a mean-field microkinetic model on RPBE//rev-vdW-DF2 (worse than guessing on published processes) predicts that [RhCl(CO)2]2 + B2H6 thermal ALD of Rh on an Rh(111) substrate (doses: 10 Pa for 2 s then 100 Pa for 10 s, with 5 s purges) (remark: this model missed its lab check; the model has no sink for the precursor's carbon, so any that stays limits growth; saturation is unsure, as dense layers rebuild the surface; unlimited, CVD-like growth from an endless supply of gas) has a net Rh atom uptake per ALD cycle at 200 °C of 85 atoms/nm², a net Rh atom uptake per ALD cycle at 300 °C of 960 atoms/nm² and a net Rh atom uptake per ALD cycle at 400 °C of 2800 atoms/nm².